Computed values

compound  space group  case  functional  remark  result  measured
trigonal Ge₃Sn₃S₄Se₂  P3m1, no. 156  -  DFT-PBEsol  -  lowest Γ-point phonon frequency excluding acoustic modes (imaginary reported as negative) -57.10 1/cm  -
BiScO3  R3c  -  Hartree-Fock  doubtful  highest Γ-point phonon frequency of the simulation cell 753.4 1/cm  -
tetragonal ZrNb₂W₃  P4/mmm, no. 123  at the lattice parameters of MoNb₂W₃  HISS  -  DOS within ~0.2 eV of E_F 0.788 states/eV per atom  -
rhombohedral AlB₄N₃P₂  R3m, no. 160  biaxial ε_∥ = -1%, (0001) plane  PET-OMAD-S (machine-learned potential)  -  volume per atom 9 Å³ per atom  -
tetragonal CaFeO₂  P4/mmm, no. 123  -  OFR2  -  net magnetization 0.7 Bohr magnetons per atom  -
orthorhombic ScTi₃  Cmcm, no. 63  -  DFT-HSE06  -  DOS within ~0.2 eV of E_F 0.521 states/eV per atom  -
orthorhombic CuIrSnS₄  Imma, no. 74  -  optB88-vdW  -  electron band mass 0.45 m_e  -
Ta2Rh  I4/mcm  -  DFT-PBEsol  -  electrical resistivity at 300 K 56 μΩ cm  -
Ti3S4Se2  P3m1  on the lattice of Ge3S4Se2  r²SCAN+rVV10  -  lowest Γ-point phonon frequency excluding acoustic modes (imaginary reported as negative) 23.17 1/cm  -
In2GaAlSb4  Cm  -  DFT (LDA)  doubtful: it includes the strain energy of another functional's geometry  E_form -0.1 eV atom⁻¹  -
tetragonal TiPtO₄  I4₁md, no. 109  -  SevenNet-l3i5 (machine-learned potential)  -  lowest Γ-point phonon frequency excluding acoustic modes (imaginary reported as negative) 95.92 1/cm  -
chalcopyrite CdGeAs₂  -  -  PET-MAD-S 1.6 (machine-learned potential)  -  E_form -0.1 eV atom⁻¹  formation enthalpy = -64.8 kJ/mol, or -0.168 eV/atom